First-principles data

r2SCAN predicts that Mn2PtZn (#216) has a Pt magnetic moment of 0.10 μ_B.
r2SCAN gives Ca2LuTaO6 (#14) a cohesive energy with SOC of 6.77 eV per atom.
r2SCAN predicts that Sr2MgAu2 (Immm) has a luminous transmittance T_lum for a 10 nm thin film of 47 %, a width of the hyperbolic frequency range of 0.00 eV and an absorptive part ε_2 of the interband dielectric function averaged from 800 to 2500 nm of 34.
r2SCAN gives K2IrCl5·H2O (#62) a cohesive energy with SOC of 3.39 eV per atom.
r²SCAN+rVV10 gives Y3InO (#1) a log-log slope of magnetic moment versus volume of 1.41 and a bulk modulus of 55.5 GPa.
r2SCAN predicts that Ba2Pd6SnSb (#12) has a V_zz at the Sb nucleus of 9.47 ×10²¹ V/m², an asymmetry parameter η of the Sb EFG tensor of 0.54, an absolute value of the nuclear quadrupole coupling constant of antimony of 124 MHz and a highest NQR transition frequency for Sb of 35.5 MHz.
r²SCAN+rVV10 predicts that KAgThCl6 (#163) has a formation enthalpy of -2.07 eV per atom.
r²SCAN shifted to the HSE06 gap + spin-orbit coupling predicts that K2TiAt6 (Fm-3m) has a direct absorption coefficient at 589 nm of 16 per μm and a maximum theoretical PV efficiency for a 0.5-micrometer-thick absorber (direct absorption only) of 31.5 %.